Simulation summary

At the HSE06 level, Zn2GeSe4 (I-42m) shows a computed smallest direct gap of 2.52 eV.
At the HSE06 level, BiAl2S4 (P4/nnc) shows a computed smallest direct gap of 3.50 eV.
At the HSE06 level, AlHg$_2$CuTe$_4$ (I$\bar{4}$, no. 82) shows a computed smallest direct gap of 0.98 eV, a computed band gap including spin-orbit coupling of 0.73 eV, a density of 6.68 g/cm³ and a formation energy ΔE$_{cp}$ relative to the most competing phases of 2 meV atom⁻¹.
According to HSE06, BaNaBO$_3$ (C2/m, no. 12) has a computed smallest direct gap of 5.56 eV.
At the HSE06 level, La2(CN2)3 (C2/m) shows a computed smallest direct gap of 3.83 eV.
According to r²SCANh, Co1 O4 Sm1 Sr1 (I4mm) (remark: 4f levels left out) has a computed smallest direct gap of 2.47 eV and a computed band gap including spin-orbit coupling of 2.08 eV.
According to HSE06, garnet-type Sc$_2$Sr$_3$Ge$_3$O$_{12}$ has a computed smallest direct gap of 5.26 eV, a computed band gap including spin-orbit coupling of 5.25 eV, a density of 4.82 g/cm³ and a formation energy ΔE$_{cp}$ relative to the most competing phases of -35 meV atom⁻¹.
According to HSE06, Cd5Se4S (P3m1) has a computed smallest direct gap of 1.55 eV.
At the HSE06 level, Cu$_2$Ba$_2$S$_3$ (C2/m, no. 12) shows a computed smallest direct gap of 2.13 eV, a computed band gap including spin-orbit coupling of 1.74 eV, a density of 4.51 g/cm³ and a formation energy ΔE$_{cp}$ relative to the most competing phases of 50 meV atom⁻¹.
At the HSE06+D3 level, Rb$_2$Sb$_4$S$_7$ (P$\bar{1}$, no. 2) shows a computed smallest direct gap of 2.70 eV, a computed band gap including spin-orbit coupling of 2.66 eV, a density of 3.94 g/cm³ and a formation energy ΔE$_{cp}$ relative to the most competing phases of 18 meV atom⁻¹.
At the HSE06 level, Sn$_5$Ir$_3$ (P2$_1$/c, no. 14) shows a computed smallest direct gap of 0.41 eV and a computed band gap including spin-orbit coupling of 0.40 eV.
At the HSE06 level, ZnHg$_2$S$_3$ (Imm2, no. 44) shows a computed smallest direct gap of 1.11 eV and a computed band gap including spin-orbit coupling of 1.11 eV.
At the HSE06 level, VLi$_3$Cl$_6$ (C2, no. 5) shows a computed smallest direct gap of 2.99 eV.
According to HSE06, Ga5GeAs3Te (P1) has a computed smallest direct gap of 1.26 eV.
At the HSE06 level, Pt$_2$KS$_3$ (R$\bar{3}$m, no. 166) shows a computed smallest direct gap of 2.12 eV and a computed band gap including spin-orbit coupling of 2.03 eV.
At the HSE06 level, VErO$_4$ (I4$_1$/amd, no. 141) (remark: 4f levels left out) shows a computed smallest direct gap of 4.58 eV.